{"formula": "RbCa23Zr3TaO32", "sg": "Amm2", "xc": "r2SCAN0", "magnetic moment [μB per atom]": 0.0}
{"formula": "CaHf7S12", "sg": "C2/m", "xc": "DFT-r2SCAN", "magnetic moment [μB per atom]": 0.0}
{"formula": "Sr8As2Te5", "sg": "R-3m", "xc": "r2SCAN+rVV10", "magnetic moment [μB per atom]": 0.0}
{"formula": "scheelite-type PbWO4", "sg": "I41/a", "xc": "DFT-r2SCAN", "magnetic moment [μB per atom]": 0.0}
{"formula": "Sc4Ti2Cu8Be12Zn3", "sg": "I4/mmm", "xc": "DFT-r2SCAN", "magnetic moment [μB per atom]": 0.0}
{"formula": "BeGa2P2Se", "sg": "Pmn21", "xc": "DFT-HSE06", "magnetic moment [μB per atom]": 0.0}
{"formula": "SrLa4O2N3", "sg": "R-3m", "xc": "r2SCAN+rVV10", "magnetic moment [μB per atom]": 0.0}
{"formula": "Ti9C6Sb2Cl4", "sg": "C2/m", "xc": "DFT-r2SCAN", "magnetic moment [μB per atom]": 0.0}
{"formula": "Sn(CO3)2", "sg": "P21/c", "xc": "DFT-r2SCAN", "magnetic moment [μB per atom]": 0.0}
{"formula": "TiAl12", "sg": "I4/m", "xc": "DFT-r2SCAN", "magnetic moment [μB per atom]": 0.0}
{"formula": "ScHfCo2Si2", "sg": "Pmn2_1", "xc": "DFT-r2SCAN", "magnetic moment [μB per atom]": 0.0}
{"formula": "Sr3AlO4F", "sg": "Pnma", "xc": "r2SCAN+rVV10", "magnetic moment [μB per atom]": 0.0}
{"formula": "Ce2Ir3Al9", "sg": "Cmcm", "xc": "DFT-r2SCAN", "magnetic moment [μB per atom]": 0.0}
{"formula": "La2Pd6Si", "sg": "Fm-3m", "xc": "DFT-r2SCAN", "magnetic moment [μB per atom]": 0.0}
{"formula": "La2GaAlO6", "sg": "R-3", "xc": "DFT-HSE06", "magnetic moment [μB per atom]": 0.0}
{"formula": "CdPdHf2O7", "sg": "Cmcm", "xc": "r2SCAN+rVV10", "magnetic moment [μB per atom]": 0.0}